DFT results

- Ir2Ni3Cu3Al8 (space group P4mm), neutral Cu vacancy (next to 8 Al, 5 Cu and 1 Ni), 32-atom cell, from the pure elements: BLYP (remark: doubtful: it includes the strain energy of another functional's geometry) ΔE_f -0.1 eV
- Sn₂GeSi₂ (space group P1), V_Ge⁰ center (next to 1 Si and 3 Sn), 30-site supercell, all Δμ = 0 relative to the elemental phases: optB86b-vdW (remark: doubtful: it includes the strain energy of another functional's geometry) ΔE_f 1.6 eV
- Y₈As₄PSe₃ (space group R3̄m), P_As⁰ center (site 1 of 2), 32-site supercell, all Δμ = 0 relative to the elemental phases: r2SCAN+D3(BJ)-ATM ΔE_f -0.1 eV
- InGa₅P₃Sb₃ (space group P1), In_Sb⁰ center (site 3 of 3), 24-site supercell, all Δμ = 0 relative to the elemental phases: DFT-PBEsol (remark: doubtful) ΔE_f 0.8 eV
- Pb₃SnS₄ (space group Amm2), S_Pb⁰ center (site 1 of 2), 24-site supercell, all Δμ = 0 relative to the elemental phases: DFT-HSE06 (remark: doubtful: it includes the strain energy of another functional's geometry) ΔE_f 2.9 eV
- ScHf2Pt9 (space group P4/mmm), neutral O interstitial, 24-atom cell, from the pure elements: SevenNet-l3i5 (machine-learned potential) ΔE_f 0.1 eV
- Mg₄RhNi (space group P4/mmm), V_Ni⁰ center, 24-site supercell, all Δμ = 0 relative to the elemental phases: MS-PBEl (remark: doubtful: it includes the strain energy of another functional's geometry) ΔE_f 0.8 eV
- HfNbMo2N4 (space group P3m1), neutral Mo vacancy (site 1 of 2), 32-atom cell, from the pure elements: DFT-r2SCAN ΔE_f -0.9 eV
- GaAl₅PAs₅ (space group Pmm2), V_As⁰ center (site 4 of 5), 24-site supercell, all Δμ = 0 relative to the elemental phases: PBEsol+D3(BJ) (remark: doubtful: it includes the strain energy of another functional's geometry) ΔE_f 3.8 eV
- TiTaW₂ (space group F4̄3m), V_W⁰ center (next to 4 Ti and 4 W), 32-site supercell, all Δμ = 0 relative to the elemental phases: DFT-HSE06 (remark: doubtful: it includes the strain energy of another functional's geometry) ΔE_f 3.9 eV
- Rb2PdSSe (space group Imm2), neutral Rb vacancy, 35-atom cell, from the pure elements: DFT-PBEsol ΔE_f 2.2 eV
- Ru₄IrNiAl₆ (space group P4mm), V_Ru⁰ center (site 4 of 4), 48-site supercell, all Δμ = 0 relative to the elemental phases: optPBE-vdW (remark: doubtful: it includes the strain energy of another functional's geometry) ΔE_f 1.2 eV